Computed values

SCAN gives the neutral point defect Li_i in ordered Sn0.5Si0.5O2 in Cmmm (24-atom host supercell, chemical potentials taken from the elemental phases) (remark: doubtful: it includes the strain energy of another functional's geometry) a formation energy E_f of 1.2 eV.